First-principles data

r2SCAN gives KCo2Cr3S8 (space group C2/m) an electron effective mass along b of 1.7 m₀, a me* (18° from [10−1]) of 6.0 m₀ and a me* (23° from [101]) of 13 m₀.
r2SCAN gives PtCu6Zn (space group P4/mmm, #123) (remark: metallic, and in good metals electrons carry most of the heat) an electronic part of the thermal conductivity at 300 K derived from the electrical resistivity via the W–F law of 150 W/(m K), a ratio of bulk to shear moduli (K/G) of 3.00, a longitudinal wave velocity of 4.74 km s⁻¹, a shear-wave speed cs of 2.28 km s⁻¹, an average sound velocity of 2.56 km s⁻¹, a Debye temperature (ΘD) of 331 K and an amorphous limit of the lattice thermal conductivity of 0.98 W/(m K).
r2SCAN predicts that K2InCl5·H2O (space group Pnma) has an average Bader charge of K of 0.89 e, an average Bader charge of In of 1.80 e, an average Bader charge of O of -1.25 e, an average Bader charge of H of 0.63 e and an average Bader charge of Cl of -0.72 e.
r2SCAN+rVV10 gives C11H11BrN2O2 (space group P2_1, #4) a dNN(H–N) of 1.02 Å, a dNN(C–H) of 1.08 Å, a dNN(C–O) of 1.22 Å, a dNN(C–N) of 1.33 Å, a smallest carbon–carbon separation d_min of 1.39 Å and a dNN(C–Br) of 1.91 Å.
r2SCAN gives Sc4CoAu (space group C2/c) a Drude plasma frequency of 2.05 eV, an rms Fermi velocity ⟨v_F²⟩^(1/2) of 1.96 ×10⁵ m/s, a λ × ρ0 of 24.7 ×10⁻¹⁶ Ω m², a lowest Drude plasma frequency of 1.87 eV, a ħω_p (max) of 2.25 eV and a resistivity scaling figure of merit ρλ for the best axis of 21.3 ×10⁻¹⁶ Ω m².
r2SCAN+rVV10 shifted to the HSE06 gap predicts that C26H20B2F8N8Pd (space group P-1, #2) has a long-wavelength refractive index of 1.83, a high-frequency dielectric constant of 3.35, a n at 589 nm of 1.90, a long-wavelength Δn of 0.552, a 589 nm birefringence of 0.650 and an Abbe number of 15.
r2SCAN+U gives CdGaCrO4 (space group Imma, #74) a Cd 4d electron count per atom (filled states) of 9.9, an occupied Cd 4d band center relative to the valence band maximum of -6.91 eV, a Ga 4s electron count per atom (filled states) of 0.5, an occupied Ga 4s band center relative to the valence band maximum of -5.99 eV, a Ga 4p electron count per atom (filled states) of 0.7 and an occupied Ga 4p band center relative to the valence band maximum of -4.22 eV.
r2SCAN gives Na9ScMo6O24 (space group R-3, #148) an energy separation ΔE to the next valence band of 0.00 eV.